Calculated properties

CuRh (P-3m1), on the lattice of RuRh by PBEsol → near-Fermi-level density of states (DOS, window half-width ≈ 0.2 eV) 1.199 states/eV per atom, mean carrier speed at the Fermi energy 3.120 10⁵ m/s, Drude plasma energy ħω_p averaged over directions 5.830 eV, bare in-plane plasma frequency ω_p,ab 6.089 eV, c-axis Drude plasma frequency 5.275 eV, ρ × λ (directional average) 6.927 10⁻¹⁶ Ω m²
nickeline (NiAs) (P63/mmc), +2% biaxial strain in the (0001) plane, other dimensions held by r2SCAN → near-Fermi-level density of states (DOS, window half-width ≈ 0.2 eV) 0.557 states/eV per atom, E(ε) − E(0) 11.80 meV atom⁻¹, average in-plane stress (σ_xx + σ_yy)/2 (tensile > 0) 6.264 GPa
D022 vanadium trialuminide (I4/mmm), +4.5% uniaxial strain along [110] by r2SCAN (remark: doubtful) → near-Fermi-level density of states (DOS, window half-width ≈ 0.2 eV) 0.170 states/eV per atom
AlB2-type niobium diboride (P6/mmm) by r2SCAN → near-Fermi-level density of states (DOS, window half-width ≈ 0.2 eV) 0.322 states/eV per atom, mean carrier speed at the Fermi energy 8.589 10⁵ m/s